Simulation summary

[r2SCAN + spin-orbit coupling] ScTaS4 (space group P2/m), hole carriers (remark: The undoped crystal's own electrons and holes change the coefficient by 10 μV/K or more up to 10¹⁸ per cm³ at 300 K, up to 10¹⁹ at 600 K and up to 10²⁰ at 900 K, and the second set's often at heavier doping and lower temperature too. Those values, of which some even have their sign reversed, hang on the gap, and on giving electrons and holes the same relaxation time. r2SCAN usually makes a gap too narrow. HSE06 gives these bands a gap of 0.70 eV): 600 K Seebeck coefficient when doped to 1e+18 carriers per cubic centimeter = -48 μV/K, 600 K Seebeck coefficient when doped to 1e+19 carriers per cubic centimeter = 183 μV/K, 600 K Seebeck coefficient when doped to 1e+20 carriers per cubic centimeter = 249 μV/K, 600 K Seebeck coefficient when doped to 1e+21 carriers per cubic centimeter = 92 μV/K